{"compound": "gaseous W(CO)4(PF3)⁻", "system": "doublet, anion of: tetracarbonyl(trifluorophosphine)tungsten", "method": "ωB97X-D3(BJ)", "Hirshfeld charge on W [e]": -0.12, "net Hirshfeld charge of each carbonyl (CO) ligand [e]": -0.17, "sum of Hirshfeld atomic charges over the PF₃ ligand [e]": -0.20, "Hirshfeld Nα − Nβ for the W atom": 0.39, "Hirshfeld spin population on each CO ligand": 0.16, "Hirshfeld spin population on the trifluorophosphine ligand": -0.03}
{"compound": "gaseous WClBr⁺", "system": "quartet, cation of: bromochlorotungsten", "method": "ωB97X-D3(BJ)", "Hirshfeld charge on W [e]": 0.76, "Hirshfeld charge on Cl [e]": 0.08, "Hirshfeld charge on Br [e]": 0.16, "Hirshfeld Nα − Nβ for the W atom": 2.96, "Hirshfeld Nα − Nβ for the Cl atom": 0.03, "Hirshfeld Nα − Nβ for the Br atom": 0.01}
{"compound": "gaseous WO2(NH2)", "system": "name: amidodioxotungsten", "method": "ωB97X-D3(BJ)", "Hirshfeld charge on W [e]": 0.75, "charge on each oxygen atom by Hirshfeld partitioning [e]": -0.37, "Hirshfeld charge on the NH2 ligand [e]": -0.02, "Hirshfeld Nα − Nβ for the W atom": 0.98, "Hirshfeld spin on each O": 0.01, "spin population of the amido fragment from Hirshfeld analysis": 0.01}